Simulation summary

According to r²SCAN, wurtzite GaN with Mg on 16.7% of the cation sites and Ta on 8.33% of the cation sites (stress-free, one quasi-random Ga36Mg8Ta4N48 cell, uniform polarization reversal through the layered hexagonal structure) (remark: not checked against measurements) has an energy barrier to polarisation reversal, ΔEb of 329.5 meV per formula unit, an energy difference between the reversed and initial states at fixed dopant positions of 4.6 meV per formula unit and a half the switched polarization along c of 128.5 μC/cm².